Simulation summary

crystal, space group, system, functional, remark, result
"water-induced Si–H bond rupture in Si(GeH3)2(OH)–H, a cluster model for SiGe, in aqueous solution", -, "3 further explicit waters, in pure water, associative path", r²SCAN-D4/SMD//B3LYP-D4, this method missed its lab check; the change with temperature is unreliable, log10 of the per-bond transition state theory rate in s⁻¹ at 80 °C in pure H2O -0.6; log10 of the per-bond transition state theory rate in s⁻¹ at 160 °C in pure H2O 0.4
Cu, Fm-3m, "free-standing 1.24 nm thick (111) film, 6 atomic layers, with 9 H atoms/nm² adsorbed in an ordered layer on the top face", r2SCAN, this method missed its lab check on elements' work functions, average work function of the top and bottom surfaces 4.84 eV
formation of N* and O* from NO* on the Ru/Si-terminated (110) slab of RuSi in its CsCl-type phase, -, -, r²SCAN+rVV10//rev-vdW-DF2, the same calculation in rev-vdW-DF2 missed its lab check, reaction barrier measured from the adsorbed reactant 0.50 eV
pristine cobalt (0001) substrate, -, "C atom (bonded to H and 2 O) of intact adsorbed HCOOH, coverage 1.19 per nm²", PBEsol ΔSCF on r²SCAN+rVV10 geometries, -, C 1s XPS peak position on a Fermi-referenced binding-energy scale calibrated with one measured line 287.34 eV
C1 (CaF2-type) CoSi2 with Ru substituted on Co sites at the Σ11 (113)[1-10] symmetric tilt grain boundary, -, "substituting for Co 1.3 Å from the boundary plane, one solute atom per 0.94 nm²", r2SCAN, not checked against measurements, energy of the segregated solute minus that of the solute on a substitutional site in bulk CoSi2 -0.79 eV
β-Si3N4(0001) bearing 6.0 NH2 groups and 6.0 NH groups per nm², -, "reaction N-WCl4* + NH3 → N-WCl3(NH2)* + HCl (co-reactant's ligand exchange; following N-H* + WCl5 → N-WCl4* + HCl; the grafted W is bonded to one N of the surface; one surface proton has also moved), 1.50 nm² cell", rev-vdW-DF2//r²SCAN+rVV10, r2SCAN+rVV10 missed its lab check on barriers, "activation barrier relative to the adsorbed state 1.09 eV; transition-state energy relative to the separated reactants 0.21 eV; E_a,rev (from an intermediate) 0.59 eV; overall energy barrier including desorption (largest rise from any state to a later one) 1.57 eV"
Al in place of one Rh atom 4.3 Å below the Al/Rh-terminated RhAl(110) surface, -, -, r²SCAN+rVV10 on rescaled rev-vdW-DF2 geometries, "the same calculation in rev-vdW-DF2 missed its lab check on pure metals; run without spin, though it may be magnetic", "E_sub (Al replacing Rh, solid Al and Rh as references) 2.76 eV"
isolated Pt adatom on clean β-Mo2N(001), -, -, transition-state theory on rev-vdW-DF2, the same calculation in r2SCAN+rVV10 missed its lab check on barriers, adatom hop rate per path along the second-easiest diffusion direction at 25 °C 9.9e-18 s⁻¹; adatom hop rate per path along the second-easiest diffusion direction at 100 °C 8.7e-12 s⁻¹; adatom hop rate per path along the second-easiest diffusion direction at 250 °C 5.2e-05 s⁻¹; adatom hop rate per path along the second-easiest diffusion direction at 400 °C 0.30 s⁻¹
gas-phase reaction CH3C(O)OH + cyclo[CH2SiH2CH2SiH2] → CH3SiH2CH2SiH2OC(CH3)O, -, second reactant: a molecular model of a carbosilane ring of two Si; surface modeled: a low-k organosilicate, transition-state theory with Eckart tunneling on r²SCAN-D4//ωB97X-D3(BJ), not checked against measurements, log10 of the high-pressure-limit rate constant (cm³ molecule⁻¹ s⁻¹) at 100 °C -26.4; log10 of the high-pressure-limit rate constant (cm³ molecule⁻¹ s⁻¹) at 200 °C -24.1; log10 of the high-pressure-limit rate constant (cm³ molecule⁻¹ s⁻¹) at 300 °C -22.6; log10 of the high-pressure-limit rate constant (cm³ molecule⁻¹ s⁻¹) at 400 °C -21.4
"methylated a-SiO2 slab modeling SiOCH, bearing 2.8 Si-CH3 groups and 1.4 OH groups per nm²", -, "reaction OH* + pyrrole → NC4H4* + H2O, 1.45 nm² cell, gas at 10 Pa", transition-state theory on optB88-vdW//r²SCAN+rVV10, not checked against measurements; one patch of a glass that a learned potential made; the slab may have a lower form, Arrhenius activation energy for product desorption into the gas phase at 250 °C 0.29 eV; log10 k_des (k_des in s⁻¹) for the gaseous product at 250 °C 11.9
surface step MoCl5* + Si* → MoCl4* + SiCl* on the (321) face of molybdenum, -, -, optB88-vdW//rev-vdW-DF2, this method puts whole depositions too far uphill, reaction energy for separately adsorbed reactants and products 0.15 eV
B-Ta2O5, C2/c, "K on Ta's site, in the growth that favours it most, with chemical potentials relative to the elements of -3.67 eV for K and -8.07 eV for Ta", r²SCAN with HSE06 band edges, not converged with the cell's size; not checked against measurements, "defect formation energy ΔH_D,q (q = -4, E_F = E_V) 15.22 eV"
isolated Ga⁰–Pd⁰ atom pair, -, "lowest electronic state found, head-on collision, by centre-of-mass energy", scalar-relativistic MP2, not checked against measurements, r_min at 1 eV 1.737 angstrom; r_min at 3 eV 1.668 angstrom; r_min at 10 eV 1.524 angstrom; r_min at 30 eV 1.334 angstrom; r_min at 100 eV 1.094 angstrom; r_min at 300 eV 0.856 angstrom
3R-InSe, -, "P(i) defect, with the pure elements as reservoirs", HSE06, a lower state may be missing; not checked against measurements, "defect formation energy at mid-gap 2.17 eV; stable charge state q at midgap E_F 0.00 e; defect formation energy ΔH_D,q (q = +1, E_F = E_V) 1.74 eV; defect formation energy ΔH_D,q (q = 0, E_F = E_V) 2.17 eV; defect formation energy ΔH_D,q (q = -1, E_F = E_V) 2.87 eV"
amorphous WO3 with 4.1 OH per nm² (a model of tungsten's native oxide), -, "Mo(C6H6)2 adsorbed, 1.46 nm² cell", optB88-vdW//r²SCAN+rVV10, "not checked against measurements; a structure isn't fully relaxed; an electron probably moves on adsorption; may be too low, as electrons probably enter the slab's coarsely sampled conduction band; one patch of a glass that a learned potential made; the adsorbed molecule is an ion", "adsorption energy for molecular (undissociated) adsorption, negative if favorable -1.57 eV"
a-Al2O3 (7.2 OH/nm²), -, "reaction O-H* + Ru(EtCp)2 → O-Ru(EtCp)* + EtCpH (Ru(EtCp)2 = bis(ethylcyclopentadienyl)ruthenium) at a full inhibitor layer of (dimethylamino)trimethylsilane (bound by SiMe3(NMe2) + H* → SiC3H9* + C2H7N; 2.7 per nm²), less one molecule per cell,, 1.11 nm² cell, gas at 10 Pa", transition-state theory on rev-vdW-DF2//r²SCAN+rVV10, not checked against measurements; an unconfirmed saddle; one patch of a glass that a learned potential made; the slab has a lower form; with estimated vibrations, "Arrhenius E_a of the reaction from the adsorbed state at 250 °C 2.82 eV; log10 of the first-order rate constant for reaction of the adsorbed species, in s⁻¹, at 250 °C -15.3; log10 of the reverse rate constant in s⁻¹ at 250 °C 1.5; log10 of the fraction of impinging molecules that react at 250 °C -26.6"
the gas-phase dissociation GaMeCl2 → GaCl2 + CH3, -, -, ωB97M-V//ωB97X-D3(BJ), not checked against measurements, BDE(0 K) 3.21 eV
low-density non-crystalline InGaZnO4 (mass density 5.53 g/cm³), -, "O atom (bonded to 1 In and 2 Ga; 3.13 Å from the defect) at an O vacancy (charge 0; the missing O was bonded to 3 In; nearest metals In at 1.8 Å, In at 2.3 Å, In at 2.3 Å, Ga at 3.6 Å and Zn at 3.6 Å)", r2SCAN, such values missed their lab check; a learned potential made the glass, ¹⁷O QCC (C_Q) 4.33 MHz; η_Q 0.55
gaseous TeO, -, name: tellurium monoxide, ωB97M-V//ωB97X-D3(BJ), "the singlet is spin-contaminated, so the true gap is probably about twice this", relative electronic energy of the singlet (triplet = 0) 0.28 eV
wurtzite ZnO(0001) film sandwiched between two Al(111) electrodes under short-circuit boundary conditions, -, "8 cation planes thick, fcc Al strained to fit the film, single domain", LDA on r²SCAN+rVV10 geometries, "not checked against measurements; an electrode reconstructed; an interface reacted; sensitive to the k-mesh; carriers spilled into the film in r2SCAN+rVV10, so barriers and fields reflect a pinned band edge, not the interface", out-of-plane E-field in the film (negative if depolarizing) 0.1 MV/cm
O vacancy near the interface of SiO2 on a Si0.5Ge0.5(001) layer strained to the Si lattice, -, "4.5 Å into the amorphous SiO2 from interface 2, at a site bonded to 2 Si", HSE06, one site in one model; one charge is only metastable; not converged with the cell's size; this method missed its lab check, "ε(+2/0) − E_VBM, a-SiO2 3.01 eV; (+2/0) charge transition level below the CBM of amorphous SiO2 4.46 eV"
clean (110) surface of tungsten, -, "reaction SiH2I2 → SiH2I* + I* at a full inhibitor layer of aniline (bound by aniline → C6H6N* + ½ H2; 2.0 per nm²), less one molecule per cell,, 1.48 nm² cell, gas at 10 Pa", transition-state theory on rev-vdW-DF2//r²SCAN+rVV10, not checked against measurements; an upper limit; other bonds change too; with estimated vibrations, "log10 of the site-normalized net reaction rate in s⁻¹ at 250 °C, with competing channels neglected 4.1; log10 of the site-normalized net reaction rate in s⁻¹ at 400 °C, with competing channels neglected 4.1; log10 of the site-normalized net reaction rate in s⁻¹ at 550 °C, with competing channels neglected 4.0"
gas-phase reaction Te(SiMe3)Cl → TeCl + SiMe3, -, -, r²SCAN-D4//PBE0-D3(BJ), spin-orbit coupling is treated only roughly, bond dissociation energy at 298 K (as an enthalpy) 260.1 kJ mol⁻¹
gas-phase reaction Co(allyl)(CO)3 → Co(CO)3 + allyl, -, -, a collision-limit estimate on r²SCAN-D4//PBE0-D3(BJ), not checked against measurements, "upper-bound log10 k(p→∞) at 200 °C, with k in s⁻¹ -6.0; upper-bound log10 k(p→∞) at 300 °C, with k in s⁻¹ -1.5; upper-bound log10 k(p→∞) at 400 °C, with k in s⁻¹ 1.7"